{"formula": "PdPb₂", "sg": "I4/mcm", "case": "(1 0 1) facet, d_slab = 4.5 Å", "xc": "PBE", "surface energy σ [J/m^2]": 0.48}
{"formula": "hexagonal close-packed Ag", "case": "(101̄0) facet, d_slab = 14.9 Å", "xc": "PBEsol", "surface energy σ [J/m^2]": 1.00, "expt.": "Ag (Fm-3m): mean surface energy 1.12 J/m² (at the melting point)"}
{"formula": "rock salt HfN", "sg": "Fm3̄m", "case": "(0 0 1) facet, d_slab = 18.2 Å", "xc": "PBE", "surface energy σ [J/m^2]": 1.42}
{"formula": "Cu₂NiSn", "sg": "Cmcm", "case": "(0 0 1) facet, d_slab = 8.7 Å", "xc": "r2SCAN", "remark": "doubtful: it includes the strain energy of another functional's geometry", "surface energy σ [J/m^2]": 1.20}
{"formula": "NbAlN2", "sg": "P-3m1", "case": "(11-20) surface, 4.3 Å film", "xc": "MACE-MPA-0 (machine-learned potential)", "surface energy σ [J/m^2]": 2.19}
{"formula": "rock salt NbC", "case": "(0 0 1) facet, d_slab = 6.7 Å", "xc": "SevenNet-0 (machine-learned potential)", "surface energy σ [J/m^2]": 1.61, "expt.": "NbC (Fm-3m): mean surface energy 2.35 J/m²"}
{"formula": "CoNiSi4", "sg": "R-3m", "case": "(11-20) surface, 7.5 Å film", "xc": "PBE", "remark": "doubtful: it includes the strain energy of another functional's geometry", "surface energy σ [J/m^2]": 1.43}
{"formula": "In₂ScAlAs₄", "sg": "P3m1", "case": "(112̄0) facet, d_slab = 10.6 Å", "xc": "LDA", "remark": "doubtful: it includes the strain energy of another functional's geometry", "surface energy σ [J/m^2]": 0.67}
{"formula": "RuAs4", "sg": "P21/c", "case": "(010) surface, 10.2 Å film", "xc": "PBEsol", "remark": "doubtful: it includes the strain energy of another functional's geometry", "surface energy σ [J/m^2]": 1.36}
{"formula": "B20 CoSi", "sg": "P213", "case": "(001) surface, 8.9 Å film", "xc": "LDA", "remark": "doubtful: it includes the strain energy of another functional's geometry", "surface energy σ [J/m^2]": 2.37}
{"formula": "VNbN₂", "sg": "Cmc2₁", "case": "(1 1 0) facet, d_slab = 11.8 Å", "xc": "LDA", "remark": "doubtful: it includes the strain energy of another functional's geometry", "surface energy σ [J/m^2]": 3.46}
{"formula": "Ba₂LaNbO₆", "sg": "C2/m", "case": "(0 1 0) facet, d_slab = 6.1 Å", "xc": "PET-OMAD-S (machine-learned potential)", "surface energy σ [J/m^2]": 0.84}
{"formula": "D022 ZrAl₃", "case": "(1 0 0) facet, d_slab = 4.0 Å", "xc": "EAM (force field)", "surface energy σ [J/m^2]": 1.09}
{"formula": "AuSn₂", "sg": "Fm3̄m", "case": "(1 1 1) facet, d_slab = 3.9 Å", "xc": "WC", "remark": "doubtful: it includes the strain energy of another functional's geometry", "surface energy σ [J/m^2]": 0.44}
{"formula": "hcp Ni", "sg": "P63/mmc", "case": "(0001) surface, 4.0 Å film", "xc": "LDA", "surface energy σ [J/m^2]": 2.38, "expt.": "Ni (fcc, Fm-3m): mean surface energy 2.27 J/m² (best value, extrapolated to 0 K)"}
{"formula": "ScAlN₂", "sg": "R3̄m", "case": "(112̄0) facet, d_slab = 4.5 Å", "xc": "PBEsol", "surface energy σ [J/m^2]": 3.11}
{"formula": "TaNiAl₂", "sg": "I4̄m2", "case": "(1 0 0) facet, d_slab = 7.5 Å", "xc": "WC", "remark": "doubtful: it includes the strain energy of another functional's geometry", "surface energy σ [J/m^2]": 2.00}
{"formula": "YNbO₄", "sg": "P2/c", "case": "(0 0 1) facet, d_slab = 10.5 Å", "xc": "PBE", "surface energy σ [J/m^2]": 0.83}
{"formula": "delafossite CuInO2", "sg": "R-3m", "case": "(10-10) surface, 5.7 Å film", "xc": "PET-OMAD-S+D3(BJ) (machine-learned potential)", "surface energy σ [J/m^2]": 1.64}
{"formula": "La₂Ni₂In", "sg": "P4/mbm", "case": "(1 0 1) facet, d_slab = 3.5 Å", "xc": "PET-OMat-S (machine-learned potential)", "surface energy σ [J/m^2]": 0.96}
{"formula": "CoFe", "sg": "Imma", "case": "(0 0 1) facet, d_slab = 4.0 Å", "xc": "PBEsol", "surface energy σ [J/m^2]": 2.54}
{"formula": "MoSi2-type Hf₂Cu", "case": "(1 1 0) facet, d_slab = 4.4 Å", "xc": "LDA", "surface energy σ [J/m^2]": 2.12}
{"formula": "CsAsF₆", "sg": "R3̄", "case": "(112̄0) facet, d_slab = 7.4 Å", "xc": "PET-OMAD-S (machine-learned potential)", "surface energy σ [J/m^2]": 0.06}
{"formula": "Zr₂CSi", "sg": "Pmc2₁", "case": "(0 1 0) facet, d_slab = 15.1 Å", "xc": "PBEsol", "surface energy σ [J/m^2]": 2.23}
{"formula": "NaZnF₃", "sg": "Pnma", "case": "(0 0 1) facet, d_slab = 10.8 Å", "xc": "PBE", "remark": "doubtful: it includes the strain energy of another functional's geometry", "surface energy σ [J/m^2]": 0.39}
{"formula": "RuRhAl₂", "sg": "P4/mmm", "case": "(1 1 0) facet, d_slab = 4.2 Å", "xc": "BLYP", "remark": "doubtful: it includes the strain energy of another functional's geometry", "surface energy σ [J/m^2]": 1.57}
{"formula": "Sc₂S₂Se", "sg": "I4̄m2", "case": "(1 0 0) facet, d_slab = 9.4 Å", "xc": "LDA", "surface energy σ [J/m^2]": 0.87}
{"formula": "KAg₂AsO₄", "sg": "I4̄2m", "case": "(1 0 0) facet, d_slab = 11.8 Å", "xc": "SevenNet-0 (machine-learned potential)", "surface energy σ [J/m^2]": 0.25}
{"formula": "CaHfIrZn", "sg": "F4̄3m", "case": "(1 1 0) facet, d_slab = 9.4 Å", "xc": "RPBE", "remark": "doubtful: it includes the strain energy of another functional's geometry", "surface energy σ [J/m^2]": 0.84}
{"formula": "CrMnTe2", "sg": "R3m", "case": "(11-20) surface, 6.6 Å film", "xc": "PBEsol", "remark": "doubtful: it includes the strain energy of another functional's geometry", "surface energy σ [J/m^2]": 0.40}
{"formula": "NiO", "sg": "P4₂/mmc", "case": "(1 0 1) facet, d_slab = 9.7 Å", "xc": "PBEsol", "surface energy σ [J/m^2]": 1.22}
{"formula": "AlBN₂", "sg": "P3m1", "case": "(112̄0) facet, d_slab = 4.3 Å", "xc": "r2SCAN", "remark": "doubtful: it includes the strain energy of another functional's geometry", "surface energy σ [J/m^2]": 1.62}